First-principles data

C7H11N3O4 [P21] was studied in r2SCAN with spin–orbit coupling, where its valence spin splitting equals 0.00 meV and its conduction spin splitting equals 0.00 meV.

Os2As3P [Pm] was studied in r2SCAN shifted to the HSE06 gap, where its computed onset above band gap equals 0.40 eV, its onset of direct absorption at 10 per μm equals 1.96 eV, its direct absorption at 589 nm equals 14 per μm and its efficiency of an ideal solar cell 0.5 μm thick by direct absorption equals 20.6 %.